First-principles data

Q: What does r²SCAN give for a Mn atom occupying a Co lattice site (MnCo) (12-fold site) in Co9GdSi2 in I41/amd (1/18 substitution) (remark: doubtful: it includes the strain energy of another functional's geometry)?
A: The energy of substitution is -0.61 eV.

Task: estimate the r²SCAN result for the (10-10) surface of GaAl2N3 in P31m (4.7 Å film).
Answer: surface energy γ 2.36 J/m²

Q: What does LDA give for Al2In5NP6 in Cm (remark: doubtful: it includes the strain energy of another functional's geometry)?
A: The ΔHf is -0.29 eV atom⁻¹.

Task: estimate the PBEsol+DMFT result for NiPt2PdS8 in C2/m.
Answer: largest paramagnetic-state d-shell local moment at long times 0.053 Bohr magnetons and largest instantaneous d-shell moment m_inst 1.105 Bohr magnetons

Q: What does AM05 give for Nb4VN5 in P-6m2?
A: The D(E) averaged from about 0.4 eV below to about 0.4 eV above EF is 0.192 states/eV per atom.

Task: estimate the LDA result for Bi2ZnRb2Cs2 in R-3m (remark: doubtful: the gap is so narrow that the bands may be inverted).
Answer: hole effective mass (harmonic mean over directions) 1.159 mₑ

Q: What does GGA-PBEsol give for VNiO4 in C2/c?
A: The bulk modulus K is 95 GPa.

Task: estimate the GGA-PBEsol result for a (110)-oriented NiPt4Fe4 surface in I4/mmm (d_slab = 11.4 Å).
Answer: net magnetization 1.54 μB per atom

Task: estimate the PET-OMat-S (machine-learned potential) result for a Nb atom occupying a Ta lattice site (NbTa) (site 5 of 5) in Ta5C2N3 in Cm (1/15 substitution).
Answer: energy of substitution 0.14 eV

Q: What does SevenNet-0 (machine-learned potential) give for PdGaCu2Zr8 in P422?
A: The speed of sound (shear waves, polycrystal) is 1.347 km s⁻¹ and the Debye characteristic temperature from elastic data is 168.7 K.

Q: What does HISS give for a (100)-oriented MnCuCs2Cl6 surface in I4/mmm (d_slab = 14.4 Å)?
A: The net magnetization is 0.40 μB per atom.

Task: estimate the r²SCAN result for a neutral C vacancy (VC) (site 4 of 5) in WZr3HfC5 in R3m (30-atom supercell).
Answer: mean outward relaxation of the nearest neighbours around the defect 0.179 Å and maximum change in position of a host atom 0.280 Å

Task: estimate the r²SCAN result for Mg2Ir2Ga in P4/mbm.
Answer: a-axis length 6.329 Å and c-axis length 4.179 Å

Q: What does GGA-PBEsol give for Al2Ti2Hf in P4/mbm?
A: The lowest optical phonon frequency at Γ (imaginary shown as negative) is 71.93 cm^-1.

Task: estimate the r²SCAN result for a Ca atom occupying a Pt lattice site (CaPt) in A15 PtNb3 (1/8 substitution).
Answer: D(E) averaged from about 0.4 eV below to about 0.4 eV above EF 0.992 states/eV per atom

Q: What does HSEsol give for the (010) surface of BaMg2S3 in Immm (5.2 Å film)?
A: The CBM depth below vacuum is 2.22 eV.

Task: estimate the LAK result for NbHf2Ge2 in P4/mbm (remark: doubtful: it includes the strain energy of another functional's geometry).
Answer: ΔHf -0.67 eV atom⁻¹

Q: What does r²SCAN give for a (001)-oriented BiLa2Te surface in I41/amd (d_slab = 9.7 Å)?
A: The surface energy γ is 0.47 J/m².

Task: estimate the r2SCAN+SOC result for a neutral Mo-on-Nb antisite defect (MoNb) (8-fold site) in AgRu4MoNb2 in P4/mmm (32-atom supercell).
Answer: D(E) averaged from about 0.4 eV below to about 0.4 eV above EF 0.692 states/eV per atom

Task: estimate the LDA result for a (010)-oriented PtY2Si surface in Amm2 (d_slab = 9.9 Å) (remark: doubtful: it includes the strain energy of another functional's geometry).
Answer: surface energy γ 1.57 J/m²

Q: What does r²SCAN give for a (11-20)-oriented NiPtBa2 surface in R3m (d_slab = 6.5 Å)?
A: The net magnetization is 0.26 μB per atom.

Q: What does r²SCAN give for a Sn atom occupying an Al lattice site (SnAl) in AlLuB2O6 in R-3 (1/4 substitution)?
A: The energy of substitution is 6.60 eV.

Q: What does TM give for ZnCa2NSb in P4/mmm?
A: The D(E) averaged from about 0.4 eV below to about 0.4 eV above EF is 0.114 states/eV per atom.

Task: estimate the r²SCAN result for a (001)-oriented ZnTl2F4 surface in I4/mmm (d_slab = 6.9 Å).
Answer: calculated direct gap Eg,dir 4.595 eV

Q: What does r2SCAN+SOC give for a (001)-oriented CuZrSi surface in Pnma (d_slab = 3.6 Å)?
A: The D(E) averaged from about 0.2 eV below to about 0.2 eV above EF is 0.708 states/eV per atom.

Task: estimate the r2SCAN+D3(BJ)-ATM result for a neutral O vacancy (site 1 of 4) in HfGe3O8 in P2/m (48-atom cell, from the pure elements).
Answer: ΔEf 5.25 eV

Task: estimate the LDA result for CsRbLi2Cd2Te4 in C222.
Answer: hole effective mass (harmonic mean over directions) 0.340 mₑ and alloy formation enthalpy from the I-4m2 parent compounds CsLiCdTe2 and RbLiCdTe2 1.465 meV/atom

Q: What does r²SCAN give for RuMoV2CN in C2?
A: The D(E) averaged from about 0.4 eV below to about 0.4 eV above EF is 0.601 states/eV per atom and the alloy formation enthalpy from the Imm2 parent compounds Mo3RuCN and V3RuCN is -8.959 meV/atom.

Q: What does r²SCAN give for a Fe atom occupying a Zn lattice site (FeZn) in hexagonal ZnSe (12.5% Fe doping)?
A: The a-axis length is 4.001 Å, the c-axis length is 6.576 Å, the average distance from the dopant site to its 4 nearest neighbors is 2.460 Å and the change in average atomic volume is 0.275 %.

Q: What does GGA-PBEsol give for a (010) film of BaMgF4 (about 7 Å thick, with Cl for the outermost F)?
A: The CBM depth below vacuum is 3.06 eV.

Task: estimate the rVV10 result for a 2D sheet of Sn4TiS5Se5 in Cm (1L).
Answer: CBM depth below vacuum 5.87 eV

Task: estimate the GGA-PBEsol result for Hg2CuBS4 in I-4.
Answer: lowest optical phonon frequency at Γ (imaginary shown as negative) 34.92 cm^-1